1. uncovered (110) face of molybdenum, surface Mo atom (bonded to 10 Mo, and to C of the adsorbate; 0.1 Å above the adsorbate-free surface's top heavy atom; one of 2 alike) beside intact adsorbed SiMe3(NHSiMe3), adsorption density 0.89 nm⁻²: RPBE ΔSCF on r2SCAN+rVV10 geometries (remark: its lab check passed, but had no case like this) Mo 3d5/2 core-electron binding energy (CEBE) from EF on a scale anchored to one measured line 227.71 eV, Mo 3d5/2 binding energy shift relative to the substrate peak -0.19 eV